transition-state theory on ωB97M-V//r2SCAN+rVV10 run on amorphous HfO2 with 6.7 OH per nm², reaction O-H* + Hf(NMe2)4 → O-Hf(NMe2)3* + HNMe2 (Hf(NMe2)4 = tetrakis(dimethylamido)hafnium) at a full inhibitor layer of (3-aminopropyl)triethoxysilane (bound by APTES + H* → SiC7H18NO2* + C2H6O; 1.7 per nm²), less one molecule per cell,, 1.19 nm² cell, gas at 10 Pa (remark: not checked against measurements; one patch of a glass that a learned potential made; the reference layer relaxed to a lower form; with estimated vibrations) finished: log₁₀ of the net reaction rate per surface site (s⁻¹) at 150 °C, side reactions ignored = 4.1, log₁₀ of the net reaction rate per surface site (s⁻¹) at 250 °C, side reactions ignored = 4.1, log₁₀ of the net reaction rate per surface site (s⁻¹) at 350 °C, side reactions ignored = 3.8